First-principles data

With r2SCAN+rVV10, we obtain for the Wulff shape of cubic (fluorite, Fm-3m) CeO2 (with water at a chemical potential of -1.5 eV from a free molecule's energy at 0 K, built from the faces (100), (110), (111)) (remark: not checked against measurements) an area share of the (111) faces of 98 %, an area share of the (100) faces of 2 % and an area share of the (110) faces of 0.0 %.